| crystal | space group | method | result |
|---|---|---|---|
| Zr2Ag4Zn3 | Fmmm | r2SCAN meta-GGA | L* 78; CIELAB a* (+ red, − green) 1; CIELAB b* 6; chroma (C*_ab) 6 |
| orthorhombic V6MoAl | #38 | r2SCAN meta-GGA | calculated band-gap energy 0.00 eV |
| rhombohedral La6OsO12 | #148 | r2SCAN meta-GGA | average electron effective mass 22.00 mₑ |
| tetragonal CaCo4Sn2Ge4 | #121 | r2SCAN meta-GGA | avg. Bader vol. (Ca) 13.0 Å^3; avg. Bader vol. (Co) 13.1 Å^3; avg. Bader vol. (Sn) 20.6 Å^3; avg. Bader vol. (Ge) 18.1 Å^3 |
| RbCdPdF6 | Imma | r2SCAN meta-GGA | 4p orbital population per Rb atom (occupied states) 6.0; normalized first moment of the occupied Rb 4p projected density of states about the VBM -8.69 eV; 4d orbital population per Cd atom (occupied states) 10; normalized first moment of the occupied Cd 4d projected density of states about the VBM -6.77 eV; 4d orbital population per Pd atom (occupied states) 7.9; normalized first moment of the occupied Pd 4d projected density of states about the VBM -3.00 eV |
| orthorhombic Pt2CuGe | #63 | r2SCAN meta-GGA | mean Bader effective charge Q_B of Pt -0.57 e; mean Bader effective charge Q_B of Cu 0.36 e; mean Bader effective charge Q_B of Ge 0.79 e |
| hexagonal CaNi4Ga6 | #187 | r2SCAN meta-GGA | zz component of the Ca electric-field-gradient tensor in its principal axis system -1.53 ×10²¹ V/m²; asymmetry parameter η of the Ca EFG tensor 0.00; magnitude of the Ca quadrupole coupling constant 1.51 MHz; position of the highest-frequency peak in the calcium NQR spectrum 0.324 MHz |
| Rb2NiRh3F12 | R-3m | r2SCAN+U | 2p orbital population per F atom (occupied states) 5.6; centroid of the occupied F 2p PDOS (E_F = 0) -6.22 eV |
| tetragonal Ta5RuPt4 | #123 | r2SCAN meta-GGA | Ta-5d N(E_F) per eV per Ta atom 0.83; Ru-4d N(E_F) per eV per Ru atom 0.81; Pt-5d N(E_F) per eV per Pt atom 0.25 |
| RbHI | C2/m | r2SCAN+rVV10 | hole effective mass at 6° from the c* axis 1.0 mₑ; effective mass of holes in the b direction 4.8 mₑ; hole effective mass at 6 degrees from the crystallographic a direction 5.9 mₑ |
| Mg4CuAu3 | R-3m | r2SCAN meta-GGA | mean Bader effective charge Q_B of Mg 1.61 e; mean Bader effective charge Q_B of Cu -0.86 e; mean Bader effective charge Q_B of Au -1.85 e |
| monoclinic Rb3SmEr2S6 | #12 | r2SCAN+rVV10 | average electron effective mass 0.54 mₑ |